Simulation summary

Q: What does DFT (PBEsol) give for HfVO$_4$ (Pc, #7)?
A: The density of states within about 0.4 eV of the Fermi level is 0.360 states/eV per atom, the spin polarisation near the Fermi level is 96.03 % and the largest spin moment on one atom is 0.988 μB.

Task: estimate the r2SCAN meta-GGA result for a freestanding sheet of thallous oxide (-1.5% biaxial strain in its plane).
Answer: mean distance to the nearest neighbour 2.527 Å, height between the outermost atoms 3.079 Å, shortest distance from Tl to its first shell of neighbours 2.527 Å and longest distance from Tl to its first shell of neighbours 2.527 Å